Calculated properties

BN (No. 216), C on the N site adjacent to O on the N site (C_N–O_N), charge +1, spin 1/2, about C1 symmetry, nucleus: B with 1 C at 1.53 Å, 2 N at 1.53 to 1.54 Å and 1 O at 1.67 Å, 1.53 Å from the atom with the most spin | HSE06 (remark: in a test radical the isotropic part was over 25% off the all-electron value) | principal ¹¹B hyperfine value (smallest in size) -11.7 MHz | principal ¹¹B hyperfine value (middle in size) -16.8 MHz | principal ¹¹B hyperfine value (largest in size) -18.0 MHz | core-polarization part of the isotropic ¹¹B hyperfine coupling 0.66 MHz